Calculated properties

α-cristobalite SiO2(101) with 4.9 NH2 per nm², N atom (in C9H24HfN3; bonded to 2 C and Hf; accepting an H bond from N) of the adsorbed product of the step N-H* + Hf(NEtMe)4 → N-Hf(NEtMe)3* + HNEtMe, coverage 0.61 per nm²
functional: r2SCAN ΔSCF on r2SCAN+rVV10 geometries
remark: its lab check passed, but had no case like this; one of several forms of this termination; the surface is metastable, as it has a lower form; the product may have lower forms
core-level N 1s binding energy (from the vacuum level of the adsorbate-free surface, calibrated to one measured line): 402.03 eV

β-Si3N4(0001) surface with 6.0 NH2 and 6.0 NH groups per nm², surface N atom (bonded to H and Si, and to W of the adsorbate; accepting an H bond from N, donating an H bond to N; level with the adsorbate-free surface's top heavy atom) beside the adsorbed product of the step N-H* + W(NtBu)2(NMe2)2 → N-W(NtBu)2(NMe2)* + HNMe2, 0.67 nm⁻² coverage
functional: PBEsol ΔSCF on r2SCAN+rVV10 geometries
remark: its lab check passed, but had no case like this; the product may have lower forms
core-level N 1s binding energy (from the vacuum level of the adsorbate-free surface, calibrated to one measured line): 401.01 eV
core-level N 1s binding-energy shift (relative to the substrate's own line): 0.46 eV